hexagonal GaN, Ag substituting for Ga, charge 0, spin 1, about Cs symmetry, nucleus: Ga with 4 N at 1.94 to 1.95 Å, 1.94 Å from the atom with the most spin, mean of 2 alike, the lower in axial coupling's size of 2 such
functional: HSE
⁶⁹Ga nuclear quadrupole coupling eQV_zz/h: 8.42 MHz
quadrupolar asymmetry parameter ηQ: 0.07
∫(ρ↑ − ρ↓) dV over the atom's Voronoi cell: -0.002 electrons
atomic s spin population ρs (PAW sphere): -0.003 electrons
site-projected net spin of p character (PAW sphere): -0.005 electrons
integrated d spin density inside the atomic PAW sphere: 0.005 electrons

β-Ga2O3 [C2/m], C substituting for O, charge -1, spin 1/2, on the O site with 3 Ga at a mean 1.87 Å, about Cs symmetry, nucleus: Ga with 1 C at 1.87 Å and 3 O at 1.87 to 1.91 Å, 1.87 Å from the atom with the most spin, mean of 2 alike
functional: PBEsol on HSE06 geometries
⁶⁹Ga nuclear quadrupole coupling eQV_zz/h: -42.9 MHz
∫(ρ↑ − ρ↓) dV over the atom's Voronoi cell: 0.017 electrons